compound  space group  case  theory  remark  Hf-177 isotropic HFCC [MHz]  dipolar ¹⁷⁷Hf hyperfine coupling constant T (A∥ = a_iso + 2T) [MHz]
monoclinic HfO2  P21/c  La on Hf's site, charge 0, spin 1/2, about C1 symmetry, nucleus: Hf with 7 O at 2.00 to 2.30 Å, 2.1 Å from the atom with the most spin  HSE06  the isotropic part lacks core polarization  -23.7  -1.11